Computed values

dissociation of adsorbed CH$_{3}$N into adsorbed CH$_{3}$ and N on Ru(10$\bar{1}$5); harmonic transition-state theory on RPBE//rev-vdW-DF2; log10(k$_{1}$/s⁻¹), forward step, T = 200 °C: -0.9; log10(k$_{1}$/s⁻¹), forward step, T = 300 °C: 1.6; log10(k$_{1}$/s⁻¹), forward step, T = 400 °C: 3.4; log10 of the reverse rate constant in s⁻¹ at 300 °C, per site at unit coverages: -3.1
CNH$_{2}$* → NH$_{2}$* + C* on Mo(111); harmonic transition-state theory on rev-vdW-DF2 (remark: this method missed its lab check on barriers); log10(k$_{1}$/s⁻¹), forward step, T = 200 °C: 4.6; log10(k$_{1}$/s⁻¹), forward step, T = 300 °C: 6.2; log10(k$_{1}$/s⁻¹), forward step, T = 400 °C: 7.3